Calculated properties

We ran SCAN on PtNiGeSi (Pm, No. 6) (+2.4% (001) biaxial strain) and found that its electronic density of states near the Fermi level (within about 0.2 eV) is 0.317 states/eV per atom.